Computed values

tetragonal CrTiHfN3 (I4mm, No. 107), [110], [001] shear strain component = +2.25% by DFT-PBEsol → average nearest-neighbor distance 2.037 Å, shortest bond length from N to its first coordination sphere 1.957 Å, maximum distance from N to its first-shell neighbors 2.295 Å